Computed values

1. a-SiO2 surface at a coverage of 4.1 OH/nm², band of the bend of OH bonded to Si (mixed with the antisymmetric Si-O stretch of OH bonded to Si; the 3rd highest in wavenumber of 3 such; one mode per cell) at the reacting site before the step O-H* + (O)2Hf(C5H5)(NMe2)* → (O)3Hf(C5H5)* + HNMe2 (earlier: HfCp(NMe2)3 binds at O-H and loses NMe2 as HNMe2, then the grafted group loses NMe2 as HNMe2 to another O-H), computational cell 1.5 nm² in area: r2SCAN+rVV10 (remark: such values missed their lab check in r2SCAN+rVV10; one small patch, and a learned potential made the glass) harmonic normal-mode frequency 890 cm^-1